Simulation summary

AgSb2Br12 [P-1, #2]; rVV10; lowest optical phonon frequency at Γ (imaginary shown as negative): 27.65 cm⁻¹